Simulation summary

Calculations on the sodium scandium silver chloride NaScAg2Cl6 (R3) (+0.75% biaxial strain in the (0001) plane) with GGA-PBEsol (remark: without LO-TO splitting) yield a highest-frequency Γ mode without LO–TO splitting of 281 1/cm.
Calculations on ordered Si0.5Ge0.25Sn0.25 (Cm) (-1.5% uniaxial strain along [010]) with PET-OMAD-S (machine-learned potential) (remark: without LO-TO splitting) yield a highest-frequency Γ mode without LO–TO splitting of 433 1/cm.
Calculations on ordered HgS0.5Te0.5 (Pmn21) (at 1.5 GPa) with Stillinger-Weber (force field) (remark: without LO-TO splitting) yield a highest-frequency Γ mode without LO–TO splitting of 347 1/cm.
With SOGGA, we obtain for Ba2CN2BrI (Cm) (at 6 GPa) (remark: without LO-TO splitting) a highest-frequency Γ mode without LO–TO splitting of 2067 1/cm.
Calculations on the cesium sodium indium bromide Cs2NaInBr4 (P2/m) with r²SCAN (remark: without LO-TO splitting) yield a highest-frequency Γ mode without LO–TO splitting of 118 1/cm.
With Stillinger-Weber (force field), we obtain for Hg3S2Se (Cmc21) (remark: without LO-TO splitting) a highest-frequency Γ mode without LO–TO splitting of 347 1/cm.
With PET-OMAD-S (machine-learned potential), we obtain for Cd8S6SeTe (R3m) (-1% uniaxial strain along [0001]) (remark: without LO-TO splitting) a highest-frequency Γ mode without LO–TO splitting of 294 1/cm.
Calculations on Cs3RbTe2 (P-4m2) (-0.75% biaxial strain in the (001) plane) with vdW-DF3-opt1 (remark: without LO-TO splitting) yield a highest-frequency Γ mode without LO–TO splitting of 86 1/cm.
Calculations on ordered In0.5Al0.25Ga0.25S (I-42m) with PET-MAD-S 1.6 (machine-learned potential) (remark: without LO-TO splitting) yield a highest-frequency Γ mode without LO–TO splitting of 473 1/cm.
Calculations on the molybdenum phosphide Mo2P3 (P-6m2) with HISS (remark: without LO-TO splitting) yield a highest-frequency Γ mode without LO–TO splitting of 609 1/cm.
With r²SCAN, we obtain for ZnSiAs2 (zinc silicon arsenide) (R3m) (-1% biaxial strain in the (11-20) plane) (remark: without LO-TO splitting) a highest-frequency Γ mode without LO–TO splitting of 446 1/cm.
Calculations on half-Heusler ScRhTe (+2.25% biaxial strain in the (001) plane) with r²SCAN (remark: without LO-TO splitting) yield a highest-frequency Γ mode without LO–TO splitting of 232 1/cm.